First-principles data

- YZrCo6 in R3m, neutral missing Y atom: r2SCAN meta-GGA net moment change per monovacancy (ΔM_vac) 2.41 μ_B